- AlN(0001) with 75% of the surface Al atoms terminated by NH2 and 25% by NH3, after replacement of 6.0 NH2/nm² with F, removal of one surface atom as AlF3(g), cell area 1.00 nm²: rev-vdW-DF2//r2SCAN+rVV10 (remark: not checked against measurements; an upper bound; the polar slab has an unscreened field) energy cost of removal at the easiest site found, with any ligands abstracted from the surface 7.95 eV
- amorphous In-Ga-Zn oxide (In:Ga:Zn = 2:3:1), Ga atom (bonded to 4 O at 1.83 to 1.91 Å), defect-free, quenched sample 1: HSE06 on r2SCAN geometries (remark: such values missed their lab check; a learned potential made the glass) ⁷¹Ga QCC (C_Q) 21.6 MHz
- ZnO (hexagonal, P63mc) with 2.78% Y occupancy on the Zn site (1.2×10²¹ cm⁻³), without spin-orbit coupling, periodic arrangement of neutral dopant atoms, undoped bulk r2SCAN cell dimensions: LAK on r2SCAN geometries (remark: the same calculation in HSE06 missed its lab check) conductivity effective mass along c (pristine host, rigid-band model, same electron density) 0.458 m_0, optical effective mass perpendicular to the c axis (undoped host, rigid bands, same electron concentration) 0.475 m_0
- gas-phase dissociative electron attachment e⁻ + Mo(iPrCp)2 → Mo(iPrCp) + iPrCp⁻: B2GP-PLYP-D3(BJ)//ωB97X-D3(BJ) (remark: not checked against measurements) reaction threshold energy from thermochemistry at 0 K 4.08 eV